We ran r²SCAN+rVV10 on CsAg2Cl3 (Immm) and found that its bulk modulus is 31 GPa.
When CuAuSn (No. 139) is calculated with r²SCAN+rVV10, the bulk modulus is 112 GPa.
When Ni10ZnP3 (No. 164) is calculated with r²SCAN, the bulk modulus is 210 GPa.
When ZrGe2 (No. 63) is calculated with r²SCAN, the bulk modulus is 117 GPa.
We ran r²SCAN on Mn4Fe3 (No. 1) and found that its bulk modulus is 89 GPa.
When Bi3Ir3O11 (Pn-3) is calculated with r²SCAN, the bulk modulus is 153 GPa.
We ran r²SCAN+rVV10 on Tl3BS3 (No. 11) and found that its bulk modulus is 24 GPa.
When D019 Mn3Ga is calculated with r²SCAN, the bulk modulus is 86 GPa.
When ErNbSi (P4/nmm) is calculated with r²SCAN, the bulk modulus is 113 GPa.
When V8MoTc2 (No. 12) is calculated with r²SCAN, the bulk modulus is 226 GPa.
We ran r²SCAN on Hf3ZrN4 (P63/mmc) and found that its bulk modulus is 272 GPa.
When ThNi5P2 (No. 71) is calculated with r²SCAN, the bulk modulus is 184 GPa.
We ran r²SCAN on CoBe (Pm-3m) and found that its bulk modulus is 208 GPa.
When Mn5Ga2Al (No. 139) is calculated with r²SCAN, the bulk modulus is 72 GPa.
When perovskite TlCrO3 is calculated with r²SCAN, the bulk modulus is 198 GPa.
We ran r²SCAN+rVV10 on ZrNBr (R-3m) and found that its bulk modulus is 54 GPa.